Computed values

We ran DFT-r2SCAN on Mg on Hf's site in monoclinic HfO2 [P21/c] (charge -2) and found that its d(Mg–O) to the closest O atom is 2.02 Å, its bond-stretching force constant k between Mg and its nearest O neighbor is 3.4 eV/Å², its distance between Mg and its 2nd closest neighboring O atom is 2.07 Å, its radial Mg–O force constant kr (2nd closest neighbouring O atom) is 1.9 eV/Å², its 3rd shortest Mg–O interatomic distance is 2.14 Å and its spring constant for stretching between magnesium and the 3rd closest oxygen atom is 0.6 eV/Å². We ran DFT-PBEsol on a Mg_{In} center in Ga1 In1 O4 Zn1 [R3m] (ordered host, defect in charge state -1) and found that its Mg–O distance to the 3 nearest O neighbors is 2.15 Å, its harmonic magnesium–oxygen stretch constant for the 3 closest oxygen atoms is 1.0 eV/Å², its interatomic distance r between Mg and its 4th–6th closest O atoms is 2.16 Å and its bond-stretching force constant k between Mg and its 4th through 6th closest O atoms is 0.9 eV/Å².